{"compound": "orthorhombic Cu3CoNi2P3 (copper cobalt nickel phosphide)", "space_group": "Amm2", "system": "-1% isotropic strain within the (010) plane", "method": "PBE+rVV10L", "density of states at the Fermi level [states/eV per atom]": 0.522}